{"formula": "Ga2NP", "sg": "P3m1", "xc": "PBE+D3(BJ)", "density of states N(E) averaged over approximately EF ± 0.2 eV [states/eV per atom]": 0.218}